Q: What does DFT-HSE06 give for the (V_O + S_O) complex in monoclinic gallium oxide (in the most stable geometry along its diffusion pathway) (remark: not checked against measurements)?
A: The lowest diagonal component of the elastic dipole tensor in its principal axes, for charge state +2 and a Fermi level at the valence band edge (positive if it swells the crystal) is 11.4 eV, the intermediate principal value of the elastic dipole tensor (positive = expansive) for charge state +2, Fermi level at the VBM is 18.9 eV and the maximum principal elastic dipole, charge +2, EF − E_VBM = 0 (positive for expansion) is 25.6 eV.